First-principles data

* hydroxylated monoclinic HfO2(-111) slab carrying 2.3 bridging and 2.3 terminal OH groups per square nanometer, band of the bend of CH bonded to two C (mixed with the C-C stretch of CH bonded to two C; the 2nd highest in wavenumber of 9 such; one mode per cell) at the reacting site after the step OH* + aniline → NHPh* + H2O, simulation cell of 1.3 nm²: PBEsol (remark: such values missed their lab check in r2SCAN+rVV10; the product may have lower forms) harmonic vibrational wavenumber ν̃ 1435 cm⁻¹
* β-Si3N4(0001) covered with NH2 (6.0 nm⁻²) and NH (6.0 nm⁻²), band of the antisymmetric C-H stretch of CH3 bonded to C (4 modes per cell) at the reacting site before the step N-Hf(NH2)(NEtMe)2* + NH3 → N-Hf(NH2)2(NEtMe)* + HNEtMe (earlier: Hf(NEtMe)4 binds at N-H and loses NEtMe as HNEtMe, then NH3 replaces the grafted group's NEtMe with NH2, releasing HNEtMe), simulation cell of 1.5 nm²: PBEsol (remark: such values missed their lab check in r2SCAN+rVV10) mean harmonic wavenumber weighted by IR intensity 3014 cm⁻¹